Calculated properties

* CsLaTe₂ (R3̄m, No. 166), P on the Te site (P_Te), 1 of 14 replaced: r2SCAN substitutional energy 2.63 eV
* ordered LaNiGe₀.₅Si₀.₅ (112̄0) (P6̄m2, No. 187), 8.1 Å slab: HSE06 calculated band gap 0.00 eV